1. ordered Pt₂Al₂.₅In₀.₅ [Cm]: DFT (PBEsol) calculated E_gap 0.00 eV
2. MgV4Co5 [P4/mmm]: SevenNet-0 (machine-learned potential) compression modulus 168 GPa